Task: estimate the rev-vdW-DF2 result for the band of the C-C stretch of CH3 bonded to C (mixed with the C-C stretch of CH bonded to two C and Ru; the higher in wavenumber of 2 such; one mode per cell) at the reacting site after the step O-H* + Ru(EtCp)(dmpd) → O-Ru(dmpd)* + EtCpH (dmpd = 2,4-dimethylpentadienyl) on low-cristobalite SiO₂(101) (single-silanol coverage: 4.9 nm⁻²) (simulation cell of 1.6 nm²) (remark: not checked against measurements; the product may have lower forms).
Answer: infrared intensity I_⊥ (per cell, field perpendicular to the surface plane) 1.0 km/mol